- RaGa2Sb2O7 [R32]: r2SCAN Ga 4s electron count per atom (filled states) 0.5, normalized first moment of the occupied Ga 4s projected density of states about the VBM -5.70 eV, Ga 4p electron count per atom (filled states) 0.8, normalized first moment of the occupied Ga 4p projected density of states about the VBM -3.39 eV, Sb 5s electron count per atom (filled states) 1.4, normalized first moment of the occupied Sb 5s projected density of states about the VBM -5.69 eV